Simulation summary

We ran optB88-vdW//rev-vdW-DF2 on CH₃CH(CH₃)OH* decomposition to CH₃C(CH₃)OH* + H* over Ru(0001) in the presence of coadsorbed ethylcyclopentadienyl (EtCp) at 1.9 nm⁻² (slab cell with a surface area of 1.59 nm²) (remark: the same calculation in rev-vdW-DF2 missed its lab check on clean surfaces' barriers; any barrier to entering the layer is left out) and found that its apparent activation barrier, referenced to the gas-phase reactant is 0.22 eV.